DFT results

| formula | symmetry | case | method | remark | result |
|---|---|---|---|---|---|
| transfer of PF₃ from adsorbed Ru(PF₃) to the Ru(0001) surface, leaving a Ru adatom | - | - | harmonic transition-state theory on RPBE//rev-vdW-DF2 | a bond is so stretched that an adsorbate may be little more than its pieces; a ligand is bound by another atom than usual | base-10 logarithm of the forward reaction rate constant in s⁻¹ at 200 °C 7.9; base-10 logarithm of the forward reaction rate constant in s⁻¹ at 300 °C 8.7; base-10 logarithm of the forward reaction rate constant in s⁻¹ at 400 °C 9.3 |
| dissociation of aqueous [CrCl₃(H₂O)₃] into H⁺ and [CrCl₃(OH)(H₂O)₂]⁻ | - | - | ωB97M-V/SMD//B3LYP-D4 with 12 explicit outer waters | this method missed its lab check; the method's mean absolute error on like measurements is 1.6 log units | acid dissociation constant (pKa) at 25 °C 7.4; standard Gibbs free energy of reaction at 25 °C 42.1 kJ/mol |
| amorphous SiOCN with 11% H (modelled as Si40O40N18C10H14) | - | one CO molecule | rev-vdW-DF2 on r²SCAN+rVV10 geometries | not checked against measurements; the glass is a bond-switching model; for the intact gas, which may also react with the glass; in some cells the barrier is only a lower bound for its path | median percolation barrier for permeation through 5 glass cells, each measured from the free gas 0.85 eV; median diffusion barrier over 5 cells (highest point on the lowest-barrier path through the glass, relative to the lowest-energy site) 1.19 eV |
| gaseous La(iPrCp)⁻ | - | doublet, anion of: (isopropylcyclopentadienyl)lanthanum | PBE0-D3(BJ)//ωB97X-D3(BJ) | - | electronic spin-state splitting E_quartet − E_doublet 0.35 eV |
| near-interface oxygen vacancy in a-HfO₂/a-InGaZn₄O₇ | - | 5.5 Å into the amorphous HfO2 from interface 2, total charge +2, reaction: H in the O vacancy + H on a nearby anion → the vacancy + H2 | HISS + transition-state theory with a kT/h prefactor | one path at one site in one model; the H2 is bound to the site; more than one step, with one saddle converged; the reactants have a lower arrangement; not checked against measurements | log10(kf/s⁻¹) with zero-point energy correction at 125 °C -9.2; log10(kf/s⁻¹) with zero-point energy correction at 400 °C 0.0 |
| anatase-type TiO₂ with Ti-site co-doping by 2 Al and 1 Mo per 16 formula units | - | lowest arrangement found, stress-free, space group P-4m2, the ideal anatase cell's axes a ≤ b, single domain at 0 K and fixed strain | DFT (PBEsol) | the same calculation in r2SCAN+rVV10 missed its lab check | average total (electronic + ionic) dielectric constant 40.4; static dielectric tensor component εaa 47.3; b-axis static dielectric constant 47.3; c-axis static dielectric constant 26.8 |
| supported Rh_4 cluster on bare TaC(100) | - | unreacted with the surface | RPBE | the same calculation in r2SCAN+rVV10 missed its lab check | energy of the heaped or upright form less the flat-lying form 0.68 eV |
| bare Mo(110) | - | reaction C5H7N2* + H2 → IMe + H* at a full inhibitor layer of 1,3-dimethylimidazol-2-ylidene (bound by IMe → C5H7N2* + ½ H2; 2.6 per nm²), 1.54 nm² cell | r²SCAN+rVV10 | this method missed its lab check on layers' densities and losses; a lower path may exist; the saddle may be that of another motion | activation barrier relative to the adsorbed state 0.71 eV; ΔE‡ relative to the separated reactants 0.61 eV; maximum activation energy from any minimum along the reaction path 1.52 eV |
| bare Cu(111) | - | Cl atom (bonded to Mo, and to 2 Cu of the surface) of intact adsorbed MoO2Cl2, coverage 1.14 per nm² | RPBE ΔSCF on r²SCAN+rVV10 geometries | its lab check passed, but had no case like this; partly dissociated, with a bond stretched by over 18%; at best metastable, as a reacted form is lower | Cl 2p3/2 binding energy (referenced to the Fermi level, calibrated to one measured line) 198.23 eV |
| amorphous 1:1:4 indium-gallium-zinc oxide | - | O atom (bonded to 1 In, 1 Ga and 2 Zn; 3.11 Å from the defect) at an O vacancy holding one H (charge -1; as H on metal; the missing O was bonded to 1 In, 1 Ga and 1 Zn; nearest metals Ga at 2.0 Å, In at 2.1 Å, Zn at 2.4 Å, In at 3.2 Å and Zn at 3.5 Å) | DFT (r2SCAN) | such values missed their lab check; a learned potential made the glass; it may ionize in a larger cell; metals trap two of the electrons, and in HSE06 such forms are almost never as stable as charge +1 | ¹⁷O NMR quadrupolar coupling parameter C_Q 4.54 MHz; EFG tensor asymmetry 0.35 |
| W–O bond cleavage in WO₂(OH)-OWO₂OH (WO₃ cluster model) by two HF molecules in aqueous solution | - | 3 further explicit waters, etchant at 1 mol/L, its parts already together, a path on which the metal first binds the new group | ωB97M-V/C-PCM//B3LYP-D4 | this method missed its lab check; includes the metal's uptake of water; the metal may hold too few waters; forms with a further bridge, which can be much lower, were left out | free energy of the pre-reaction complex with respect to the isolated reactants at 25 °C 26.0 kJ/mol; Gibbs free energy of the first intermediate (bond intact, new non-water ligand on the metal) relative to the separated reactants at 25 °C -57.5 kJ/mol; ΔG‡ of TS2 (3 H transfers) measured from the separated reactants at 25 °C -11.4 kJ/mol; free energy of intermediate 2, with the bond unbroken and a new non-aqua ligand on the metal centre, relative to the isolated reactants at 25 °C -40.9 kJ/mol; relative Gibbs energy of the post-reaction complex (25 °C, separated reactants as zero) -21.8 kJ/mol |
| HfO₂(1̄11) (monoclinic, chlorinated surface, 9.2 Cl/nm²) | - | ligand transfer Cl* + Hacac → acac* + HCl, which hands acac to a top Hf atom (originally bonded to 4 O and 3 Cl), 1.31 nm² cell | HSE06-D3(BJ)//r²SCAN+rVV10 | not checked against measurements; includes the strain of a crowded layer | adsorption energy before reaction (negative if bound) -0.62 eV |
| Mo(CO)4 adsorbed on Si-terminated tetragonal MoSi2(112) | - | - | rev-vdW-DF2 | some starts fell apart, so it may be short-lived | length of the longest C-O bond within the adsorbed species 1.39 angstrom |
| gaseous MoO2Cl(NEtMe)⁺ | - | doublet, cation of: chloro(ethylmethylamido)dioxomolybdenum | ωB97X-D3(BJ) | the ion is at best metastable | lowest Hirshfeld spin population (Nα − Nβ) on one O atom 0.00; highest O Hirshfeld spin population 0.06; Hirshfeld spin population on the Cl atom 0.01; spin population on the NMeEt fragment from Hirshfeld analysis 0.93 |
| aqueous [Ru(C₆H₁₂NO₄)(H₂O)₂]²⁺ ion | - | octahedral, doublet, ligand bound by 2 alcohol OH, 1 amine N and 1 carboxyl O, protonated at coordinated alcohol O ×2; ligand, in any protonation state: bicinate | B3LYP-D4/C-PCM with no outer waters | - | highest ν_harm 3800 cm⁻¹ |
| protonolysis reaction GaF₃(g) + HCOOH(g) → Ga(HCOO)F₂(g) + HF(g) | - | - | CCSD(T)//ωB97X-D3(BJ) | - | enthalpy change from reactants to products at 298 K -56.2 kJ/mol |
| supported Co_2 cluster on bare MgO(100) | - | lowest form found, unreacted with the surface | rev-vdW-DF2 | the same calculation in r2SCAN+rVV10 missed its lab check | island binding energy per atom with respect to well-separated adatoms (> 0 if bound) 0.94 eV; E_(N−1) + E1 − EN (adsorbed clusters and isolated adatom) 1.88 eV; E_form per atom (vs. bulk metal) 2.92 eV; average binding energy per atom of the supported cluster, free-atom reference (positive = bound) 2.26 eV |
| Si–N bond rupture upon H₃PO₄ attack on the silicon nitride model compound Si(NH₂)(OH)₂-NH₂ in aqueous media | - | 3 further explicit waters, etchant at 1 mol/L, associative path | ωB97M-V/SMD//B3LYP-D4 | this method missed its lab check; the change with temperature is unreliable; ωB97M-V's Si-N barriers are far below those from measured etch rates | ΔG‡ at 80 °C (maximum rise in G from the reactants or any prior minimum) 33.6 kJ/mol; log10 of the per-bond transition state theory rate in s⁻¹ at 80 °C in 1 M etchant 7.9; ΔG‡ at 160 °C (maximum rise in G from the reactants or any prior minimum) 32.8 kJ/mol; log10 of the per-bond transition state theory rate in s⁻¹ at 160 °C in 1 M etchant 9.0 |
| glassy MgSiO₃ | - | reaction Si-O + HF → Si-F + H-O of one molecule with one Si-O bond, at one 1.59 Å bond picked for a low transition state, with the attacked Si bonded to 4 O, and the leaving O to 1 Si and 2 Mg at angles of 90° and 135° to the bond | transition-state theory on r²SCAN+rVV10 | not checked against measurements; a learned potential made the glass; other bonds change too; the highest of 2 saddles; includes the molecule's move from another atom, where it may react more easily; the attacked bond doesn't fully break; no tunnelling or back reaction | decadic logarithm of the kinetic prefactor in s⁻¹ with the zero-point vibrational term at 25 °C 11.6; decadic logarithm of the kinetic prefactor in s⁻¹ with the zero-point vibrational term at 400 °C 12.3; decadic logarithm of the kinetic prefactor in s⁻¹ with the zero-point vibrational term at 900 °C 12.5 |
| the Σ27 (115)[1-10] symmetric tilt grain boundary in rock-salt TiN | - | - | r²SCAN + Landauer transport | this method missed its lab check on pure metals' clean boundaries; may not be converged | specific resistance 2.22 fΩ m²; average probability of electron reflection 72.4 %; ballistic Landauer conductance per unit area 0.3261 ×10¹⁵ S/m² |
| gas-phase EI fragmentation CoH₂F + e⁻ → [CoHF]⁺ + H + 2e⁻ | - | - | PBE0-D3(BJ)//ωB97X-D3(BJ) | not checked against measurements; a ground state's spin is unsure; a species has a lower, rearranged form | thermodynamic energy threshold E_thr at 0 K 10.88 eV |
| hydrolysis of the Nb–N bond by liquid water in the NbO(OH)₂-NHNbO(OH)₂ cluster model of an oxidized niobium nitride surface | - | 3 further explicit waters, in pure water, hydrolysis | ωB97M-V/C-PCM//B3LYP-D4 | this method missed its lab check; includes the metal's uptake of water; the metal may hold too few waters; forms with a further bridge, which can be much lower, were left out | free energy of the pre-reaction complex with respect to the isolated reactants at 25 °C -64.4 kJ/mol; Gibbs free energy of activation for Nb–N bond cleavage at 25 °C relative to the separated reactants -36.6 kJ/mol; relative Gibbs energy of the post-reaction complex (25 °C, separated reactants as zero) -113.2 kJ/mol |
| amorphous InGaZnO4 of low density (5.24 g/cm³) | - | random atom, defect-free | r²SCAN ΔSCF | not checked against measurements; a learned potential made the glass | ΔEB(In 3d) relative to the In average in the defect-free film (mean of 16 sites) -0.04 eV; In 3d BE shift vs. the defect-free film's In mean (lowest of 16 sites) -0.52 eV; highest of 16 site-resolved indium 3d binding-energy shifts, with the indium mean in the defect-free film taken as zero 0.48 eV; 1σ width of the In 3d core-level shift (CLS) distribution for 16 sites 0.25 eV; mean In 3d binding energy of the 7 sites bound to 5 O minus that of all In atoms in the defect-free film -0.07 eV; mean In 3d binding energy of the 7 sites bound to 6 O minus that of all In atoms in the defect-free film -0.06 eV |
| rutile-based superlattice of TiO₂ and ZrO₂ layered parallel to the (001) plane | - | 2 and 1 cation planes in turn, stress-free, space group C2/c, the ideal rutile cell's axes a ≤ b | DFT (PBEsol) | the same calculation in PBEsol on the r2SCAN+rVV10 structure missed its lab check; the rutile cell can't hold a distortion that may lower it | ε∞,aa 6.34; ε∞ (E ∥ b) 6.34; ε∞ along c 7.35 |
| reaction Al(CH3)3* → Al(CH3)2* + CH3* on Al-terminated θ-CuAl2(001) precovered with 2.2 hfac per nm² | - | 1.83 nm² cell, hfac: hexafluoroacetylacetonate | RPBE//rev-vdW-DF2 | the surface itself rearranges; counts from the reactant's rearranged layer; the search may have missed a lower arrangement of the layer; it binds differently on the clean surface; the clean surface's cell may differ in width | transition-state destabilization relative to the clean surface, both energies referenced to the gas (positive = less stable) 1.42 eV |
| α-cristobalite SiO2(101) with 4.9 single silanols per nm² | - | etch step (*O)3Si(SH) + HF(g) → (*O)3SiF + H2S(g) (HF replacing SH), 1.63 nm² cell | RPBE//r²SCAN+rVV10 | r2SCAN+rVV10 missed its lab check on barriers | Ea (from the adsorbed state) 1.53 eV; saddle-point energy relative to the separated-reactant asymptote 1.19 eV; reverse barrier from the adsorbed products 2.05 eV |
| polar orthorhombic (Pca21) HfO2 with Sb on 18.8% of the cation sites and compensating vacancies on 4.69% of the O sites | - | stress-free, one quasi-random Hf26Sb6O61 cell | DFT (PBEsol) | not checked against measurements | orientationally averaged ε∞ 5.50 |
| the gas-phase dissociative electron attachment e⁻ + Ta(NEt)Cl3 → TaCl3 + NEt⁻ | - | - | B2GP-PLYP-D3(BJ)//ωB97X-D3(BJ) | not checked against measurements; a ground state's spin is unsure | thermodynamic energy threshold E_thr at 0 K 6.29 eV |
| wurtzite GaN with Y on 16.7% of the cation sites | - | (0001) film at -1% biaxial strain, one quasi-random Ga40Y8N48 cell, single domain | r²SCAN+rVV10 | this method missed its lab check | effective d33 of a film clamped by its substrate, along the film normal 3.76 pm/V |
| cubic Al1 Ni1 | #221 | palladium diffusing by the vacancy mechanism, on Ni's site, paired with a vacancy of Ni | RPBE on r²SCAN geometries | not checked against measurements | solute–vacancy binding energy (positive = attractive) 0.02 eV |
| the gas-phase reaction LuEt3 → LuEt2 + Et | - | - | a collision-limit estimate on ωB97M-V//PBE0-D3(BJ) | not checked against measurements | upper-limit estimate of log10(k∞ / s⁻¹) at T = 200 °C -9.6; upper-limit estimate of log10(k∞ / s⁻¹) at T = 300 °C -4.3; upper-limit estimate of log10(k∞ / s⁻¹) at T = 400 °C -0.6 |
| Si3Ge (P-4m2) with Bi on 12.5% of the Ge sites (1.5×10²¹ cm⁻³) | - | ordered alloy, periodic array of neutral dopants, at the undoped r2SCAN lattice, no spin-orbit coupling | DFT (r2SCAN) | not checked against measurements | doping-induced energy shift of the bottom level of the split CB edge manifold -0.365 eV; spectral weight of the lowest level formed by splitting of the conduction band edge Ec 83 %; E(2nd-lowest split CBM level, doped) − E_CBM(undoped) 0.270 eV; spectral weight of the second-lowest level formed by splitting of the conduction band edge Ec 14 % |